1. BaErP2O8 in #164: GGA-PBEsol net magnetization 0.3 μB per atom